Simulation summary

Compound; Space group; System; Theory; Remark; Result
PbGe3; P-4m2; +0.5% biaxial strain in the (110) plane; r2SCAN; -; cell volume per atom 27 Å3/atom
Cu4MgCaSr2Sb4; No. 12; (001)-plane biaxial strain: +1%; HSE06; -; calculated VBM–CBM gap 0.0 eV
ZrNiSi; P63mc; -; PET-OMat-S (machine-learned potential); without LO-TO splitting; ω_max(Γ) 349 cm^-1
Ti5Ge3O; No. 193; -; MACE-MPA-0 (machine-learned potential); without LO-TO splitting; ω_max(Γ) 451 cm^-1
Sr2TeCl2; No. 166; -; LDA; -; calculated Eg^dir 2.919 eV
TiLa2CaO6; No. 148; -; MACE-MPA-0 (machine-learned potential); -; cell volume per atom 14 Å3/atom
Hg3SeTe2; No. 119; P = 2 GPa; B3LYP; -; calculated Eg^dir 0.264 eV
ZrAg8; No. 139; -; EAM (force field); -; lowest zone-center optical phonon frequency (negative if imaginary) 83.11 cm^-1
PbBaO2; No. 123; -; OFR2; -; electron effective mass 0.17 m₀
SnFe2Sr3S9; No. 164; -; PBEsol; -; magnetic moment 0.4 μ_B/atom
tetragonal calcium titanate perovskite; -; -0.75% [001] uniaxial strain; r2SCAN; -; "orientationally averaged effective hole mass (harmonic average) 1.893 m₀; ΔE vs. the undeformed cell 0.686 meV atom⁻¹; σ (uniaxial, tension positive) -2.474 GPa"
Al6Eu2LaGe6; No. 162; -; r2SCAN; -; magnetic moment 0.9 μ_B/atom